Computed values

Q: What does PBEsol give for polar orthorhombic (Pca21) ZrO2 with Ga on 3.12% of the cation sites and Ta on 3.12% of the cation sites (stress-free, one quasi-random Zr30GaTaO64 cell, uniform polarization reversal with oxygen crossing the cation planes, through Pbcm) (remark: the same calculation in r2SCAN+rVV10 missed its lab check; real films switch at far lower fields)?
A: The ideal coercive field from the steepest point of the switching energy profile, forward is 13.3 MV/cm and the intrinsic switching field from the maximum slope of the energy path, backward is 13.1 MV/cm.

Q: What does PBEsol give for off-center substitutional O at the Ni site in NiSi (Pnma, orthorhombic) (remark: not checked against measurements)?
A: The formation energy relative to the most stable O site in the extreme Ni-rich limit, where a native defect has zero formation energy is 0.19 eV, the formation energy relative to the most stable O site in the extreme Si-rich limit, where a native defect has zero formation energy is 0.00 eV and the ΔEf relative to the most stable O site (midpoint chemical potentials) is 0.00 eV.